DFT results

| crystal | symmetry | case | theory | remark | result |
|---|---|---|---|---|---|
| Co2CuMnN | P4/mmm, #123 | - | PBEsol+DMFT | - | largest lasting moment of a d shell in the paramagnet 3.295 μB; largest instantaneous moment of a d shell 3.507 μB |
| AsHgSbSn | R3m, #160 | - | DFT (r2SCAN) | - | formation energy 0.00 eV per atom |
| MgScIrCu | F-43m | - | revTPSS | - | volume 15.7 Å³ per atom |
| CoRhTaZn | I-4m2, #119 | at 10 gigapascals | hybrid DFT (HSE06) | without LO-TO splitting | highest zone-center phonon frequency 253 cm⁻¹ |